{"formula": "CdBe4Te5", "sg": "I-4m2", "xc": "r²SCAN+rVV10", "shear modulus [GPa]": 32, "elastic modulus (E) [GPa]": 81}
{"formula": "Pd3Pb2S2", "sg": "R-3m", "case": "(0001) surface", "xc": "r²SCAN", "γ_surf [J/m2]": 0.42}
{"formula": "Ge2TeCl3", "sg": "P3m1", "xc": "r²SCAN+rVV10, from the optical spectrum", "Drude plasma frequency [eV]": 1.92}
{"formula": "Cu4Si5S8 (112) surface", "sg": "I-4m2", "xc": "r²SCAN", "γ_surf [J/m2]": 0.47}
{"formula": "OsBe", "sg": "P-6m2", "xc": "r²SCAN", "heat of formation [eV/atom]": 0.03}
{"formula": "PbLaBi3Nb2O11Te", "sg": "P21/m", "case": "(114) surface", "xc": "r²SCAN", "γ_surf [J/m2]": 0.72}
{"formula": "Ba3CaTe2S3", "sg": "P63/m", "xc": "r²SCAN+rVV10", "D_calc [g/cm3]": 4.79, "formation energy ΔE_cp relative to the most competing phases [meV/atom]": 63, "cohesive energy per atom [eV/atom]": 4.62}
{"formula": "Nb4C3O2", "sg": "R-3m", "xc": "PBEsol with the coupling to phonons", "linear specific heat coefficient [mJ/(mol K²)]": 15.73}
{"formula": "PbSnS2", "sg": "R3m", "xc": "r²SCAN", "volume per atom [Å3/atom]": 25.9}
{"formula": "Lu2AsTe", "sg": "P63/mmc", "xc": "r²SCAN+rVV10", "calculated energy gap [eV]": 0.00}
{"formula": "Ru3O8", "sg": "Pmma", "xc": "r²SCAN", "bulk modulus B [GPa]": 190}
{"formula": "Ni2GeO4", "sg": "Fd-3m", "case": "temperature: 300", "xc": "Boltzmann equation in PET-OMat, on a structure that the potential relaxed and DFT didn't", "mean LTC at 300 K (phonon Boltzmann equation, machine-learned force field) [W/mK]": 28.69, "lattice thermal conductivity along the most conductive direction at 300 K from the Boltzmann transport equation with a machine-learned potential [W/mK]": 28.69, "phonon thermal conductivity κ_ph in the direction where it is lowest, from the Boltzmann equation with an ML potential at 300 K [W/mK]": 28.69, "anisotropy factor κ_lat(max)/κ_lat(min) at T = 300 K from the BTE with MLIP force constants": 1.00, "isotopically pure mean κ_L at 300 K (MLIP, BTE) [W/mK]": 29.57, "mean frequency-normalised phonon linewidth at 300 K from MLIP-based Boltzmann transport [%]": 1.10}
{"formula": "LaOSe", "sg": "P21/c", "xc": "r²SCAN", "net magnetization [μB per atom]": 0.00}
{"formula": "Cu2ZnGeTeS3", "sg": "Cm", "xc": "r²SCAN", "heat of formation [eV/atom]": -0.44}
{"formula": "ZrTe3", "sg": "Cmcm", "xc": "r²SCAN+D4", "heat of formation [eV/atom]": -0.64}
{"formula": "ScBeSi", "sg": "P-6m2", "case": "spin-orbit: if heavy", "xc": "phonons alone in r²SCAN, at 300 K", "ρ_ph(300 K) [uOhm cm]": 13.17, "r2SCAN electron mean free path at 300 K, including any spin-orbit correction [nm]": 10.4}
{"formula": "Cs3As7", "sg": "Cmc21", "xc": "r²SCAN", "heat of formation [eV/atom]": -0.45}
{"formula": "CuCd2AlSe4", "sg": "I-42m", "xc": "r²SCAN+rVV10", "D_calc [g/cm3]": 5.31, "formation energy ΔE_cp relative to the most competing phases [meV/atom]": 13, "cohesive energy per atom [eV/atom]": 3.39}
{"formula": "K4Ag2InAlAs4", "sg": "I222", "xc": "r²SCAN+rVV10", "shear modulus [GPa]": 17, "elastic modulus (E) [GPa]": 43}
{"formula": "MoO2", "sg": "P63/mmc", "xc": "r²SCAN+rVV10", "D_calc [g/cm3]": 6.32, "formation energy ΔE_cp relative to the most competing phases [meV/atom]": 85, "cohesive energy per atom [eV/atom]": 5.97, "experiment": "MoO2 (P21/c): density = 6.47 g/cm³ (given as specific gravity), cohesive energy = 6.03 eV per atom (atomization enthalpy at 298 K, from measured heats, thermochemical cycle)"}
{"formula": "BaZnGe3 (100) surface", "sg": "I4mm", "xc": "r²SCAN", "workfunction [eV]": 3.59}
{"formula": "AgBiTi2O6", "sg": "R3", "xc": "Meep, on r²SCAN with the gap of HSE06", "flat-lens zone efficiency at λ = 633 nm [%]": 55}
{"formula": "Hg2SO4", "sg": "P2/c", "xc": "HSE06", "calculated energy gap [eV]": 3.12}
{"formula": "BiPo2Te3", "sg": "Cmcm", "xc": "r²SCAN+rVV10", "net magnetization [μB per atom]": 0.00}